We ran r2SCAN on FrNaH2 (space group P4/nmm) and found that its mean atomic volume is 23.4 Å³ per atom.
When Pd8AgTe2 (space group C2/m) is calculated with PBEsol, the mean atomic volume is 16.2 Å³ per atom.
We ran SevenNet-0 (machine-learned potential) on TiNiCu2 (space group P21/m) (remark: doubtful: it relaxed to a cell whose proportions differ from the given one's by over 8%) and found that its mean atomic volume is 12.5 Å³ per atom.
We ran rSCAN on Ba2Mg2SiGe (space group Pmc21) and found that its mean atomic volume is 28.4 Å³ per atom.
We ran SevenNet-l3i5 (machine-learned potential) on HfTi3CrN4 (space group Cm) and found that its mean atomic volume is 10.8 Å³ per atom.
When YFeF6 (space group C2/m) is calculated with r2SCAN+rVV10, the mean atomic volume is 13.0 Å³ per atom.
We ran r2SCAN-L on Al4Te3S (space group Pm-3m) and found that its mean atomic volume is 23.1 Å³ per atom.
When Ba4CuZn (space group P4/mmm) is calculated with PBEsol, the mean atomic volume is 38.5 Å³ per atom.
We ran PBEsol on Zr2Co3Al (space group P63/mmc) and found that its mean atomic volume is 13.9 Å³ per atom.
When Bi3SbSe2Te4 (space group Pm) is calculated with r2SCAN+D3(BJ), the mean atomic volume is 32.5 Å³ per atom.
We ran r2SCAN on Y6Rh5Ga (space group Immm) and found that its mean atomic volume is 20.4 Å³ per atom.
When SrCaAg (space group I4mm) is calculated with LDA, the mean atomic volume is 30.2 Å³ per atom.
We ran r2SCAN on ordered YAs0.5Sb0.5 (space group P63/mmc) and found that its mean atomic volume is 27.5 Å³ per atom.
We ran PET-OMat-S+D3(BJ) (machine-learned potential) on ordered Mg0.5Zn0.5Te (space group Pna21) and found that its mean atomic volume is 30.6 Å³ per atom.
We ran CHGNet 0.3.0 (machine-learned potential) on TaMn2Ge (space group Fm-3m) and found that its mean atomic volume is 13.3 Å³ per atom.
When Ag2Al2SO3 (space group C2) is calculated with MACE-MPA-0 (machine-learned potential), the mean atomic volume is 15.0 Å³ per atom.